First-principles data

Fe5Sb2 [Ibam] | DFT-r2SCAN | net magnetic moment 1.88 μB per atom
Gd₂Ti₂O₅Te₂ [I4/mmm, tetragonal] | r²SCAN+rVV10 | net magnetic moment 0.00 μB per atom